First-principles data

Within r2SCAN+SOC, the Hf_{Y} defect in Mg3Y3CuSi2 [No. 189] (1/9 substitution) is found to have a density of states within about 0.4 eV of the Fermi energy of 0.382 states/eV per atom.
The neutral V_{Zr} defect (site 3 of 3) in Zr5TiZn6 [No. 65] (36-atom supercell) was studied in r2SCAN, where its density of states within about 0.4 eV of the Fermi energy equals 0.682 states/eV per atom.
Within r2SCAN, Mg substituting for Al (site 1 of 2) in D022 VAl3 [I4/mmm] (1 in 27) is found to have a density of states within about 0.4 eV of the Fermi energy of 0.306 states/eV per atom.
The neutral V_{Sn} defect (next to 4 Cu) in Au2Cu3InSn6 [No. 8] (36-atom supercell) was studied in r2SCAN, where its density of states within about 0.4 eV of the Fermi energy equals 0.377 states/eV per atom.